First-principles data

[r²SCAN on r²SCAN+rVV10 geometries] am-SiO₂ with a surface concentration of 4.1 Si-CH₃ moieties per nm², reacted Cl2 (split into CH3Cl (with CH3 from the slab, with no bond to the surface) and Cl (on Si)), adsorption density 0.69 nm⁻² (remark: one small patch, and a learned potential made the glass; other products may be lower): vacuum-level shift upon adsorption (vs. the adsorbate-free surface) = 0.25 eV